Calculated properties

K<sub>2</sub>ScInI<sub>4</sub>Br<sub>2</sub> in No. 2 / PBEsol / directionally averaged hole effective mass (harmonic mean): 0.747 mₑ / modulus of rigidity (Hill average): 5.53 GPa / modulus of elasticity (Hill average): 14.73 GPa / isotropic Poisson ratio (VRH): 0.332 / polycrystalline P-wave velocity: 2.389 km/s
La<sub>2</sub>Cl<sub>3</sub>I<sub>3</sub> in No. 174 / LDA / directionally averaged hole effective mass (harmonic mean): 0.731 mₑ
Ti<sub>2</sub>Rh<sub>2</sub>BiAs in No. 115 / r²SCAN+D3(BJ) / directionally averaged hole effective mass (harmonic mean): 0.563 mₑ
AgAlTe2 in R-3m / WC (remark: doubtful: the gap is so narrow that the bands may be inverted) / directionally averaged hole effective mass (harmonic mean): 0.383 mₑ
AgCaYF<sub>6</sub> in No. 143 / r2SCAN (remark: doubtful) / directionally averaged hole effective mass (harmonic mean): 7.001 mₑ
W<sub>2</sub>Mo<sub>2</sub>Se<sub>5</sub>Te<sub>3</sub> in No. 156 / revTPSS / directionally averaged hole effective mass (harmonic mean): 1.183 mₑ
MgCdZn<sub>4</sub>Te<sub>6</sub> in No. 156 / MS0 / directionally averaged hole effective mass (harmonic mean): 0.311 mₑ
LaAgMo<sub>2</sub>O<sub>8</sub> in No. 82 / r2SCAN / directionally averaged hole effective mass (harmonic mean): 5.583 mₑ
Ca<sub>2</sub>Nb<sub>2</sub>O<sub>7</sub> in No. 36 / PBEsol / directionally averaged hole effective mass (harmonic mean): 1.836 mₑ / modulus of rigidity (Hill average): 56.83 GPa / modulus of elasticity (Hill average): 145.5 GPa / isotropic Poisson ratio (VRH): 0.280 / polycrystalline P-wave velocity: 6.477 km/s
Au<sub>2</sub>MnZrSe<sub>4</sub> in No. 42 / r2SCAN (remark: doubtful) / directionally averaged hole effective mass (harmonic mean): 0.875 mₑ
Ga2TeS in C2/m / rVV10 (remark: doubtful: the gap is so narrow that the bands may be inverted) / directionally averaged hole effective mass (harmonic mean): 0.126 mₑ
HgBe<sub>3</sub>S<sub>3</sub>Se in No. 160 / r2SCAN / directionally averaged hole effective mass (harmonic mean): 0.695 mₑ
Cd<sub>4</sub>Al<sub>2</sub>AsPN<sub>8</sub> in No. 6 / mBEEF (remark: doubtful) / directionally averaged hole effective mass (harmonic mean): 1.482 mₑ
LiTiPdTl in No. 216 / r2SCAN / directionally averaged hole effective mass (harmonic mean): 0.887 mₑ
ZnGa<sub>2</sub>Se<sub>3</sub>S in No. 8 / HISS+SOC / directionally averaged hole effective mass (harmonic mean): 0.373 mₑ / modulus of rigidity (Hill average): 30.13 GPa / modulus of elasticity (Hill average): 75.17 GPa / maximum zone-centre vibrational frequency of the computational cell: 343.8 1/cm / mixing energy relative to ZnGa<sub>2</sub>Se<sub>4</sub> and ZnGa<sub>2</sub>S<sub>4</sub> in the I-42m structure: 4.842 meV per atom / isotropic Poisson ratio (VRH): 0.247
SbInS3 in R3c / vdW-DF / directionally averaged hole effective mass (harmonic mean): 1.016 mₑ / C11: 55.73 GPa / C12: 40.87 GPa / C13: 16.07 GPa / C33: 41.49 GPa
Pb<sub>4</sub>ZnS<sub>3</sub>Se<sub>2</sub> in No. 107 / r2SCAN / directionally averaged hole effective mass (harmonic mean): 0.672 mₑ
Au<sub>2</sub>Al<sub>2</sub>Se<sub>3</sub>S in No. 6 / r²SCAN+D3(BJ) / directionally averaged hole effective mass (harmonic mean): 0.332 mₑ / maximum zone-centre vibrational frequency of the computational cell: 470.8 1/cm / mixing energy relative to AuAlS<sub>2</sub> and AuAlSe<sub>2</sub> in the Pccm structure: 1.134 meV per atom
In3Al2P2Sb3 in R3m / TASK / directionally averaged hole effective mass (harmonic mean): 0.184 mₑ
Mg<sub>2</sub>CdZnSe<sub>4</sub> in No. 25 / vdW-DF3-opt1 (remark: doubtful) / directionally averaged hole effective mass (harmonic mean): 0.370 mₑ
Na<sub>2</sub>TeSOF<sub>4</sub> in No. 8 / r2SCAN / directionally averaged hole effective mass (harmonic mean): 3.148 mₑ
RbLaSe<sub>2</sub> in No. 164 / PBEsol / directionally averaged hole effective mass (harmonic mean): 0.619 mₑ / modulus of rigidity (Hill average): 16.95 GPa / modulus of elasticity (Hill average): 43.40 GPa / C11: 61.37 GPa / C12: 24.75 GPa
In<sub>2</sub>Ga<sub>5</sub>AlAs<sub>8</sub> in No. 156 / r2SCAN / directionally averaged hole effective mass (harmonic mean): 0.158 mₑ
CuGaSeTe in No. 9 / PBEsol (remark: doubtful: the gap is so narrow that the bands may be inverted) / directionally averaged hole effective mass (harmonic mean): 0.089 mₑ